Simulation summary

Crystal & Symmetry & Theory & Remark & Enthalpy of formation [eV per atom] \\
\hline
GeLaPt$_{2}$Si & Pmm2 & DFT (PBE) & - & -1.0 \\
Cd3Hg5S8 & P3m1 & DFT (PBEsol) & - & -0.3 \\
Ru4GeSi3 & R3 & DFT (PBE) & - & -0.5 \\
Ag$_{5}$Br$_{2}$N & R$\bar{3}$m & DFT (PBE) & doubtful: it includes the strain energy of another functional's geometry & 0.3 \\
AlGaO$_{6}$Sc$_{2}$ & R3 & MACE-MPA-0 (machine-learned potential) & - & -3.1 \\
InN$_{5}$Sc$_{3}$Y & Cm & PET-OMAD-S (machine-learned potential) & - & -1.6 \\
Hg$_{4}$MgSeTe$_{4}$ & I$\bar{4}$ & SCAN & doubtful: it includes the strain energy of another functional's geometry & -0.3 \\
BiGeSbTe4 & No. 119 & DFT-LDA & - & 0.0 \\
Cd3O2Se & P-3m1 & r2SCAN meta-GGA & - & -0.9 \\
AlCuF$_{12}$Pt$_{2}$ & P$\bar{1}$ & r2SCAN meta-GGA & - & -2.1 \\
Ca$_{2}$O$_{6}$SnTi & P4/mmm & DFT (PBEsol) & - & -2.7 \\
Hg$_{6}$SeTe$_{5}$ & P$\bar{3}$m1 & DFT (PBEsol) & - & -0.1 \\
AuNiPdSn & P3m1 & revPBE & - & 0.2 \\
HfMoTi2O8 & Cmm2 & SCAN & doubtful: it includes the strain energy of another functional's geometry & -3.2 \\
As$_{4}$GaIn$_{3}$ & P$\bar{4}$3m & SevenNet-0 (machine-learned potential) & - & -0.3 \\
Cu$_{3}$Ni$_{3}$Sn$_{2}$ & Pmm2 & vdW-DF & doubtful: it includes the strain energy of another functional's geometry & 0.1 \\